Calculated properties

We ran rev-vdW-DF2//r2SCAN+rVV10 on the reaction OH* + H2O2 → OOH* + H2O (surface group's replacement) on hydroxylated monoclinic-phase HfO₂(1̄11) at 2.3 terminal plus 2.3 bridging OH per nm² (A_cell = 1.31 nm²) (remark: not checked against measurements; the reference surface relaxed to a lower form; the surface rearranged as it relaxed) and found that its reaction energy (from the separated reactants to the separated products) is -0.22 eV, its reaction energy (from the separated reactants to the separated products, at the best site found) is -0.38 eV, its reaction energy (from the separated reactants to the adsorbed products, before desorption) is -1.21 eV and its desorption energy of the gaseous product is 0.99 eV.

We ran HISS on an interface-adjacent O vacancy for o-Hf₀.₅Zr₀.₅O₂(100) on a-SiO₂ (at a depth of 0.3 Å in orthorhombic Hf₀.₅Zr₀.₅O₂, measured from interface 2) (remark: one site in one model; the same calculation in HSE06 missed its lab check) and found that its transition level above valence band of orthorhombic Hf0.5Zr0.5O2 (0/-1) is 5.80 eV and its transition level above valence band of orthorhombic Hf0.5Zr0.5O2 (-1/-2) is 6.24 eV.

We ran G₀W₀@r2SCAN + r2SCAN+rVV10 relaxation energies on C on the Al site in Al₄Sb₃As (space group P4̄3m) (ordered alloy) (remark: spin-orbit coupling matters here, and is left out; not converged with the cell's size; not checked against measurements) and found that its transition level above valence band (+1/0) is 0.92 eV and its transition level above valence band (0/-1) is 1.20 eV.

We ran DFT (LDA) on RP-phase Ba₃Hf₂O₇ ((001) film, -2% equibiaxial in-plane strain, Ccce phase) (remark: not checked against measurements) and found that its strain energy relative to the stress-free cell is 150.4 meV per formula unit and its mean in-plane stress (positive if tensile) is -5.9 GPa.